r2SCAN+rVV10 run on SrIn2SnO6 (R-3, No. 148) (remark: doubtful: it includes the strain energy of another functional's geometry) finished: enthalpy of formation = -2.18 eV/atom
MACE-MPA-0 (machine-learned potential) run on Ag2HgSiSeTe3 (Cm, No. 8), Cm-type order, 50% pairs of dissimilar atoms (remark: doubtful: it relaxed to a cell whose proportions differ from the given one's by over 8%) finished: enthalpy of formation = -0.10 eV/atom
PET-OMAD-S (machine-learned potential) run on PbSnTe2 (Amm2, No. 38) (remark: doubtful: it includes the strain energy of another functional's geometry) finished: enthalpy of formation = -0.28 eV/atom
PBEsol run on MnCr3Ga4 (P4/mmm, No. 123) finished: enthalpy of formation = 0.07 eV/atom